DFT results

| Crystal | Case | Functional | Remark | Ta 4f7/2 binding energy shift relative to the substrate peak [eV] |
|---|---|---|---|---|
| bare cubic TaN(100), distorted | surface Ta atom (bonded to 5 N, and to 2 C of the adsorbate; 0.7 Å below the adsorbate-free surface's top heavy atom) beside intact adsorbed CoCp2, coverage 0.65 per nm² | PBEsol ΔSCF on r2SCAN+rVV10 geometries | its lab check passed, but had no case like this; the thin slab distorts; the surface is metastable, as it has a lower form; partly dissociated, with a bond stretched by over 18%; the slab is probably too thin, so it may be 0.4 eV off | -0.13 |